Crystal	Theory	Closest W separation at the diffusion saddle point (lowest-barrier hop) [Å]	Adatom height at the transition state of the easiest hop, relative to the clean surface's outermost atom [Å]	Bader charge at the saddle point of the lowest-barrier hop [e]	Unsigned Hirshfeld spin moment of the adatom in the transition state for the easiest hop [μB]
a single Cu adatom on W(110) under 1.5% of biaxial tension	r2SCAN+rVV10	2.48	2.01	-0.20	0.00